Simulation summary

[MACE-MPA-0 (machine-learned potential)] ordered Ta₀.₅Nb₀.₅P (No. 12): bulk modulus = 147 GPa